PBE+D3(BJ) predicts that α-HgI2 [P42/nmc] (-2.4% biaxial strain in the (001) plane) has a strain energy of 3.075 meV per atom and a direction-averaged in-plane stress σ_ip (positive for tension) of -0.531 GPa.
PBE+D3(BJ) predicts that monoclinic ZrTiCl8 [P2] (+1.5% biaxial strain in the (001) plane, other dimensions held) has a strain energy of 0.775 meV per atom and a direction-averaged in-plane stress σ_ip (positive for tension) of 0.527 GPa.
PBE predicts that orthorhombic Cd4S3Te [Amm2] (+3% biaxial strain in the (010) plane, other dimensions held) (remark: doubtful) has a strain energy of 14.54 meV per atom.
SevenNet-0 (machine-learned potential) gives YScAl2N4 [P2/m] (-1% biaxial strain in the (001) plane) a strain energy of 2.914 meV per atom and a direction-averaged in-plane stress σ_ip (positive for tension) of -4.332 GPa.
SevenNet-0 (machine-learned potential) gives CaMgGe [F-43m] (-2% biaxial strain in the (111) plane) a strain energy of 4.551 meV per atom and a direction-averaged in-plane stress σ_ip (positive for tension) of -1.423 GPa.
r2SCAN+rVV10 predicts that zinc-blende HgSe [F-43m] (-1.2% biaxial strain in the (111) plane) has a strain energy of 2.109 meV per atom and a direction-averaged in-plane stress σ_ip (positive for tension) of -0.935 GPa.
Stillinger-Weber (force field) gives a 2D sheet of WMoS2Se2 (-0.8% biaxial strain in its plane) a strain energy of 1.705 meV per atom and an average in-plane stress σ_2D (+ tensile, − compressive) of -1.170 N/m.
PBEsol+D3(BJ) predicts that a 2D sheet of GeS (-0.5% biaxial strain in its plane) (remark: doubtful: it relaxed to a cell whose proportions differ from the given one's by over 8%) has a strain energy of 0.588 meV per atom and an average in-plane stress σ_2D (+ tensile, − compressive) of -0.442 N/m.